compound & space group & theory & ΔH$_{f}$ [eV/atom] \\
\hline
Ti2Pd3 & Cmcm & r²SCAN & -0.6 \\
SnZnTe$_{5}$ & #82 & r2SCAN+rVV10 & -0.2 \\
cryolite-type Na$_{3}$ScCl$_{6}$ & - & r2SCAN+rVV10 & -2.3 \\
ZnPdSr & #62 & r²SCAN & -0.6 \\
HgIn2TaSe2 & P-6m2 & r2SCAN+rVV10 & -0.5 \\
MgLiSCl & #129 & r²SCAN & -1.9 \\
Ag$_{5}$Y & #191 & r²SCAN & -0.1 \\
Zr$_{2}$CTe$_{2}$ & #164 & r2SCAN+rVV10 & -0.9 \\
AlNb$_{3}$Zr$_{2}$ & #194 & r²SCAN & -0.2 \\
TlIrS2 & R-3m & r2SCAN+rVV10 & -0.4 \\
Be$_{2}$PdRh & #225 & r²SCAN & -0.7 \\
PbLi$_{7}$Si$_{2}$ & #160 & r²SCAN & -0.3 \\